Computed values

Formula; Space group; Functional; Result
two-layer pseudowollastonite (calcium metasilicate); C2/c; DFT (r2SCAN); second-order elastic constant C46 -0.9 GPa
Pd7P; Aea2; DFT (r2SCAN); "per-atom electron population of the occupied Pd(4d) states 9.3; occupied Pd 4d band centre relative to E_F -2.65 eV; per-atom electron population of the occupied P(3p) states 3.2; occupied P 3p band centre relative to E_F -5.63 eV"